First-principles data

| crystal | case | functional | remark | ¹¹⁵In quadrupolar coupling constant C_Q [MHz] | EFG asymmetry parameter η |
|---|---|---|---|---|---|
| amorphous InGaZnO<sub>4</sub> cooled from the melt at 270 K/ps | In atom (bonded to 6 O; 3.91 Å from the defect) at an O vacancy holding one H (charge +1; as H on metal; the missing O was bonded to 2 In and 1 Ga; nearest metals Ga at 1.9 Å, In at 2.1 Å, In at 2.5 Å, Ga at 3.5 Å and In at 3.5 Å) | r2SCAN | such values missed their lab check, which had only other elements; a learned potential made the glass | 255 | 0.31 |